DFT results

r²SCAN predicts that Ag_Ru at the Σ3 (112)[1-10] STGB in CsCl-type RuAl (substitutional at the most compressed Ru site, one solute per 0.87 nm²) (remark: not checked against measurements; the host has moments that may be an artifact) has a segregation energy relative to a substitutional site in bulk RuAl (negative = favorable segregation) of 0.35 eV. r²SCAN gives Ti substituting for Ru at the coincidence interface of RuAl(110) with Ti-terminated TiN(111) (one solute atom per 1.64 nm², matched at 13:21 surface cells, rotated by 11.3°, TiN strained by 1.7% and -1.2%) (remark: not checked against measurements; an idealized interface, with no sites tried inside the TiN) a solute segregation energy to the energetically preferred site from a substitutional site in bulk RuAl (negative if bound) of 0.04 eV. r²SCAN predicts that Si substituting for Al at the coincidence interface of RuAl(110) with Si-terminated 3C-SiC(111) (solute on an Al site, 1.4 Å from the interface, 1.64 nm²/solute, 13:20 matched surface cells, rotated 16.1°, SiC strained by 0.8%/-1.3%) (remark: not checked against measurements; an idealized interface, with no sites tried inside the SiC; the host has moments that may be an artifact) has a segregation energy relative to a substitutional site in bulk RuAl (negative = favorable segregation) of -0.19 eV. r²SCAN predicts that Cl substituting for Ru at the metastable form of the coincidence interface of RuAl(110) with O-terminated α-quartz SiO2(0001) (solute on an Ru site, 0.7 Å from the interface, 1.26 nm²/solute, 10:6 matched surface cells, rotated 0°, SiO2 strained by 1.1%/-1%) (remark: not checked against measurements; an idealized interface, with no sites tried inside the SiO2; the partner has distorted; the clean interface may be only metastable; the host has moments that may be an artifact; the interface was relaxed in a higher electronic state; it has split into two defects; the solute relaxes over 1 Å off that site) has a segregation energy relative to a substitutional site in bulk RuAl (negative = favorable segregation) of -5.38 eV.